Formula	Symmetry	System	Method	Remark	Result
iridium dioxide	P42/mnm, tetragonal	Ti substitutional on Ir (Ti_Ir)	PBEsol on r²SCAN geometries	not checked against measurements	dissolution energy of Ti with elemental bulk Ti and Ir as reference states -6.31 eV
amorphous GeS2	-	one Kr atom, at one cell's lowest site, centred 3.7 Å from the nearest atom of the undisturbed glass, closest contact Kr to S 3.71 Å	rev-vdW-DF2 on r²SCAN+rVV10 geometries	not checked against measurements; a learned potential made the glass	incorporation energy E_inc (free-gas reference, negative means bound) -0.34 eV